* TaWMo3 (space group I4mm), V substituting for Ta, 20% V: r2SCAN+SOC density of states N(E) averaged over approximately EF ± 0.4 eV 0.418 states/eV per atom
* tetragonal MnFe2Ni3(100) slab (space group P4/nmm, tetragonal), 7.0-Å-thick slab: MEAM (force field) surface formation energy 1.98 J/m^2
* orthorhombic RbSb(001) slab (space group P2_12_12_1, orthorhombic), 12.7-Å-thick slab: r2SCAN+rVV10 IP 2.29 eV
* triclinic Sc2HfZr2Co2 (space group P1, triclinic): PET-OMat-S (machine-learned potential) bulk modulus B 87 GPa